{"compound": "RuGe", "space_group": "R3̄m, #166", "system": "on the lattice of PtGe", "method": "TM", "electronic DOS in a window of about ±0.2 eV centered on the Fermi energy [states/eV per atom]": 1.330, "average band velocity magnitude at EF [10⁵ m/s]": 2.714}
{"compound": "YZn₂Sr", "space_group": "Fm3̄m, #225", "method": "PBEsol", "electronic DOS in a window of about ±0.2 eV centered on the Fermi energy [states/eV per atom]": 0.687, "average band velocity magnitude at EF [10⁵ m/s]": 4.420, "Voigt–Reuss–Hill shear modulus [GPa]": 27.16, "VRH Young's modulus [GPa]": 67.99, "C11 [GPa]": 73.12, "C12 [GPa]": 31.94}